Computed values

We ran GAM on Ni2PdO4 [Cmmm, #65] (remark: not the ground state; doubtful: the cell and its end members may not have kept one structure) and found that its energy of mixing ΔE_mix (reference states: Ni3O4 and Pd3O4, both in space group Cmmm) is 17.95 meV/atom.